Simulation summary

Crystal & Space group & System & Method & Remark & E$_f$ [eV] \\
\hline
tetragonal Al9 Mg1 Sc2 & P4/mmm, #123 & neutral Al on the Sc site, relative to the pure elements, supercell of 48 atoms & BEEF-vdW & doubtful: it includes the strain energy of another functional's geometry & 2.18 \\
orthorhombic Ag1 Cu1 In4 & Fmmm, #69 & neutral Ag interstitial, relative to the pure elements, supercell of 24 atoms & AM05 & doubtful: it includes the strain energy of another functional's geometry & 0.39 \\